Calculated properties

crystal & space group & theory & remark & result \\
\hline
MnGa(101) on a Na₂S(111) substrate & - & r²SCAN+rVV10 & - & minimum atom–atom distance between film and substrate 2.46 Å; dipole-induced potential shift at the interface 2.25 eV \\
AlInAs₂(112) [zincblende (110)] on an Ag₂SiO₃(001) substrate & - & r²SCAN+rVV10 & - & ideal work of separation 1.58 J/m2; minimum atom–atom distance between film and substrate 1.76 Å; dipole-induced potential shift at the interface -0.663 eV \\
PtGa2 on BeTe(001) & - & r²SCAN with HSE06 band edges & this method failed a lab check: a barrier's change between two contacts on one III–V crystal; this method failed a lab check: a barrier's change between two nitrides or other such compounds on Si or Ge & n-type barrier height 1.67 eV; p-type barrier height 0.741 eV \\
KAuO₂(011)/HfSe₃(001) & - & r²SCAN+rVV10 with HSE06 band edges & - & hole barrier from KAuO₂ into HfSe₃ -0.599 eV; electron barrier from HfSe₃ into KAuO₂ 1.47 eV \\
CaPtGa & Pnma & r2SCAN & - & K_0 92 GPa \\
film of δ-NbN(100) on monoclinic HfZrO₄(001) [ferroelectric hafnia (100)] & - & r²SCAN+rVV10 with HSE06 band edges & this method failed a lab check: a barrier's change between two metals on one substrate & n-type barrier height 1.30 eV; p-type barrier height 4.42 eV \\
P-421m BaS3(100) on Amm2 La4O4Se3(100) & - & r²SCAN+rVV10 with HSE06 band edges & - & hole barrier from BaS₃ into La₄O₄Se₃ -0.574 eV; electron barrier from La₄O₄Se₃ into BaS₃ -0.351 eV \\
vertical CH/PtSeS heterostructure of monolayers & - & r²SCAN+rVV10 & - & E_b 14.2 meV Å⁻²; separation between the two sheets 2.68 Å; interface dipole (ID) -0.168 eV \\
bilayer V₂CS₂ & - & r²SCAN+rVV10 & - & normal traction–separation stiffness 78.6 GPa/nm; interlayer shear stiffness 24.5 GPa/nm; vertical gap between the layers' outermost atomic centres 3.13 Å \\
film of Li(110) on MgAl₂O₄(110) & - & r²SCAN+rVV10 with HSE06 band edges & this method failed a lab check: a barrier's change between two metals on one substrate & n-type barrier height 2.21 eV; p-type barrier height 5.06 eV \\
rhombohedral InSe(0001)/Rb₂TeCl₆(111) & - & r²SCAN+rVV10 with HSE06 band edges & - & hole barrier from InSe into Rb₂TeCl₆ 1.00 eV; electron barrier from Rb₂TeCl₆ into InSe -0.948 eV \\
KLaTe₂(112̄0) on a Bi₂O₂Se(103) substrate & - & r²SCAN+rVV10 & - & ideal work of separation 0.749 J/m2; minimum atom–atom distance between film and substrate 2.11 Å; dipole-induced potential shift at the interface -0.455 eV \\